Calculated properties

We ran r²SCAN ΔSCF on r²SCAN+rVV10 geometries on a Cl atom (bonded to W; one of 2 alike) of intact adsorbed WCl6 on Rh(111) (clean surface) (θ = 1.01 nm⁻²) (remark: its lab check passed, but had no case like this; at best metastable, as a reacted form is lower; a charge-transfer final state, so the main line may lie higher) and found that its Cl 2p3/2 core-level binding energy (CLBE, Fermi-level reference, aligned to one measured peak) is 197.39 eV. When a Cl atom (bonded to Mo) of intact adsorbed MoO2Cl2 on hydroxylated monoclinic HfO2(-111), with 2.3 terminal OH, 2.3 bridging OH and 2.3 H2O per nm² (coverage 0.76 per nm²) is calculated with r²SCAN ΔSCF on r²SCAN+rVV10 geometries (remark: its lab check passed, but had no case like this; a bond of the surface opens), the Cl 2p3/2 core-level binding energy (CLBE, from the surface's pre-adsorption vacuum level, aligned to one measured peak) is 203.77 eV. We ran PBEsol ΔSCF on r²SCAN+rVV10 geometries on a Cl atom (bonded to Ta; Cl-Ta 2.26 Å) of intact adsorbed TaCl5 on hydrogen-passivated Si<sub>0.5</sub>Ge<sub>0.5</sub>(100)-2×1 surface (one H on each dimer atom) (θ = 0.82 nm⁻²) (remark: its lab check passed, but had no case like this; one random arrangement of the alloy) and found that its Cl 2p3/2 core-level binding energy (CLBE, from the surface's pre-adsorption vacuum level, aligned to one measured peak) is 204.32 eV. When a Cl atom (in Cl3Si; bonded to Si; one of 3 alike) of the adsorbed product of the step SiCl3* → SiCl2* + Cl* (earlier: Si2Cl6 dissociates at its bond to SiCl3; SiCl3 = trichlorosilyl) on bare Ge(100) p(2×2) surface with tilted dimers (θ = 0.78 nm⁻²) is calculated with HSE06 ΔSCF on r²SCAN+rVV10 geometries (remark: its lab check passed, but had no case like this; the product may have lower forms), the Cl 2p3/2 core-level binding energy (CLBE, from the surface's pre-adsorption vacuum level, aligned to one measured peak) is 204.38 eV.